| Formula | Symmetry | System | Theory | Remark | Result |
|---|---|---|---|---|---|
| beta-gallium(III) oxide | #12 | vacancy–Ge complex (v(Ga)–Ge(Ga)), charge 0, spin 1, on the Ga site with 4 O at a mean 1.84 Å and the Ga site with 4 O at a mean 1.84 Å, about C2h symmetry, nucleus: O with 2 Ga at 1.98 Å, with the most spin, mean of 2 alike | r²SCAN on HSE06 geometries | in a test radical the isotropic part was over 25% off the all-electron value | ¹⁷O isotropic hyperfine coupling constant -51.3 MHz; anisotropic part b of the ¹⁷O hyperfine interaction (A∥ = a_iso + 2b) -66.0 MHz |
| low quartz (silicon dioxide) | - | oxygen divacancy (v(O)–v(O)), charge +1, spin 1/2, about C1 symmetry, nucleus: O with 2 Si at 1.61 to 1.64 Å, 1.64 Å from the atom with the most spin, the lower in isotropic coupling's size of 2 such | PBEsol on HSE06 geometries | this charge is never the stable one | ¹⁷O isotropic hyperfine coupling constant -15.9 MHz; anisotropic part b of the ¹⁷O hyperfine interaction (A∥ = a_iso + 2b) -10.8 MHz; ¹⁷O nuclear quadrupole coupling e²Qq/h -5.17 MHz; Voronoi atomic spin population ρ 0.069 electrons |
| monoclinic hafnia | - | Si at the Hf position (Si(Hf)), charge -1, spin 1/2, about C1 symmetry, nucleus: O with 3 Hf at 2.07 to 2.15 Å, 2.66 Å from the atom with the most spin | HSE06 | - | ¹⁷O isotropic hyperfine coupling constant -26.8 MHz; anisotropic part b of the ¹⁷O hyperfine interaction (A∥ = a_iso + 2b) -3.98 MHz; ¹⁷O nuclear quadrupole coupling e²Qq/h 0.97 MHz; quadrupolar asymmetry parameter ηQ 0.23; Voronoi atomic spin population ρ 0.040 electrons; s-projected spin magnetization within the atom's PAW sphere 0.003 electrons |
| corundum (aluminum oxide) | - | missing Al atom (v(Al)), charge 0, spin 3/2, about C3 symmetry, nucleus: O with 4 Al at 1.86 to 2.08 Å, 2.29 Å from the atom with the most spin, mean of 3 alike | r²SCAN on HSE06 geometries | the ground state is unsure; in a test radical the isotropic part was over 25% off the all-electron value | ¹⁷O isotropic hyperfine coupling constant -12.6 MHz; anisotropic part b of the ¹⁷O hyperfine interaction (A∥ = a_iso + 2b) -8.39 MHz |
| InGaZnO4 | P2/m | Si on Ga's site next to a vacancy of Zn, Ga and Zn ordered in rows, charge 0, spin 1/2, about C1 symmetry, nucleus: O with 2 Ga at 1.87 to 2.18 Å and 2 Zn at 2.01 to 2.03 Å, 2.54 Å from the atom with the most spin | HSE06 | this charge is never the stable one | ¹⁷O isotropic hyperfine coupling constant -12.6 MHz; anisotropic part b of the ¹⁷O hyperfine interaction (A∥ = a_iso + 2b) -13.4 MHz; ¹⁷O nuclear quadrupole coupling e²Qq/h -2.92 MHz; quadrupolar asymmetry parameter ηQ 0.21; Voronoi atomic spin population ρ 0.074 electrons; s-projected spin magnetization within the atom's PAW sphere 0.002 electrons |
| anatase titania | - | Cu at the Ti position (Cu(Ti)), charge +2, spin 5/2, about Cs symmetry, nucleus: O with 3 Ti at 1.91 to 2.01 Å, 3.78 Å from the atom with the most spin, mean of 2 alike | DD-PBE0 on HSE06 geometries | a lower, rearranged state exists | ¹⁷O isotropic hyperfine coupling constant -1.76 MHz; anisotropic part b of the ¹⁷O hyperfine interaction (A∥ = a_iso + 2b) -1.70 MHz; ¹⁷O nuclear quadrupole coupling e²Qq/h -1.16 MHz; Voronoi atomic spin population ρ 0.049 electrons |
| sinoite (disilicon dinitride oxide) | - | Al at the Si position (Al(Si)), charge 0, spin 1/2, about C1 symmetry, nucleus: O with 2 Si at 1.61 to 1.64 Å, 2.72 Å from the atom with the most spin | HSE06 | - | ¹⁷O isotropic hyperfine coupling constant -3.73 MHz; anisotropic part b of the ¹⁷O hyperfine interaction (A∥ = a_iso + 2b) -5.18 MHz; ¹⁷O nuclear quadrupole coupling e²Qq/h -5.38 MHz; quadrupolar asymmetry parameter ηQ 0.20; Voronoi atomic spin population ρ 0.027 electrons; s-projected spin magnetization within the atom's PAW sphere 0.001 electrons |
| monoclinic ZrO2 | P21/c | C on O's site, charge +3, spin 1/2, on the O site with 3 Zr at a mean 2.09 Å, about C1 symmetry, nucleus: O with 4 Zr at 2.14 to 2.32 Å, 2.56 Å from the atom with the most spin | DD-PBE0 on HSE06 geometries | - | ¹⁷O isotropic hyperfine coupling constant -10.8 MHz; anisotropic part b of the ¹⁷O hyperfine interaction (A∥ = a_iso + 2b) -2.87 MHz; ¹⁷O nuclear quadrupole coupling e²Qq/h -0.97 MHz; Voronoi atomic spin population ρ 0.022 electrons |
| HfSiO₄ (hafnium orthosilicate) | #141 | silicon–oxygen divacancy (v(Si)–v(O)), charge -3, spin 1/2, about Cs symmetry, nucleus: O with 1 Si at 1.62 Å and 2 Hf at 2.14 to 2.24 Å, 2.14 Å from the atom with the most spin | DD-PBE0 on HSE06 geometries | - | ¹⁷O isotropic hyperfine coupling constant -37.1 MHz; anisotropic part b of the ¹⁷O hyperfine interaction (A∥ = a_iso + 2b) -1.60 MHz; Voronoi atomic spin population ρ 0.018 electrons |
| HfZrO4 | Pc | Al on Zr's site, polar orthorhombic phase, Hf and Zr in alternate (001) planes, charge +1, spin 1, about C1 symmetry, nucleus: O with 2 Zr at 2.00 to 2.25 Å and 1 Hf at 2.13 Å, 2.69 Å from the atom with the most spin | DD-PBE0 on HSE06 geometries | a lower, rearranged state exists | ¹⁷O isotropic hyperfine coupling constant -4.30 MHz; anisotropic part b of the ¹⁷O hyperfine interaction (A∥ = a_iso + 2b) -4.38 MHz; ¹⁷O nuclear quadrupole coupling e²Qq/h 1.57 MHz; Voronoi atomic spin population ρ 0.049 electrons |
| ZnO (zinc(II) oxide) | - | Mn at the Zn position (Mn(Zn)), charge +1, spin 2, about Cs symmetry, nucleus: O with 1 Mn at 1.90 Å and 3 Zn at 2.02 to 2.07 Å, 1.9 Å from the atom with the most spin | r²SCAN on HSE06 geometries | in a test radical the isotropic part was over 25% off the all-electron value | ¹⁷O isotropic hyperfine coupling constant -8.94 MHz; anisotropic part b of the ¹⁷O hyperfine interaction (A∥ = a_iso + 2b) 2.59 MHz |